HSE12s predicts that the (11-20) surface of RbHS [R3m] (7.7 Å film) has an ionization energy of 5.26 eV. PBEsol+DMFT predicts that a neutral Co-on-Fe antisite in BaFeCoP2 [I-4m2] (25-atom cell) has a largest local d moment surviving at long times in the paramagnet of 0.217 Bohr magnetons and a largest equal-time local magnetic moment of any d shell of 1.723 Bohr magnetons.